{"compound": "Si(100)-(2×1)-H with singly H-terminated dimer atoms", "system": "reaction Si-H* + B2H6 → Si-B2H5* + H2 (ligand exchange on a hydrogen-ended surface), slab model with a 1.18 nm² lateral cell", "method": "transition-state theory on RPBE//r2SCAN+rVV10", "remark": "not checked against measurements; other bonds change too", "lg(r/s⁻¹) per free surface site, gas → TS, 1 Torr, 100 °C": -20.2, "lg(r/s⁻¹) per free surface site, gas → TS, 1 Torr, 200 °C": -15.4, "lg(r/s⁻¹) per free surface site, gas → TS, 1 Torr, 300 °C": -12.2, "lg(r/s⁻¹) per free surface site, gas → TS, 1 Torr, 400 °C": -9.9}
{"compound": "hydroxylated α-cristobalite SiO2(101) with 4.9 single silanols per nm²", "system": "reaction O-Mo(NtBu)2(NMe2)* + NH3 → O-Mo(NtBu)2(NH2)* + HNMe2 (co-reactant's ligand exchange; following O-H* + Mo(NtBu)2(NMe2)2 → O-Mo(NtBu)2(NMe2)* + HNMe2; the grafted Mo is bonded to one O of the surface), slab model with a 1.63 nm² lateral cell", "method": "transition-state theory on r2SCAN+rVV10", "remark": "this method missed its lab check on barriers; a higher saddle may lie on the way; a lower path may exist", "lg(r/s⁻¹) per free surface site, gas → TS, 1 Torr, 100 °C": -3.5, "lg(r/s⁻¹) per free surface site, gas → TS, 1 Torr, 200 °C": -2.4, "lg(r/s⁻¹) per free surface site, gas → TS, 1 Torr, 300 °C": -1.7, "lg(r/s⁻¹) per free surface site, gas → TS, 1 Torr, 400 °C": -1.1, "common logarithm of the rate constant in s⁻¹ for the adsorbed reactant to cross the barrier at 100 °C": -1.2, "common logarithm of the rate constant in s⁻¹ for the adsorbed reactant to cross the barrier at 200 °C": 1.6}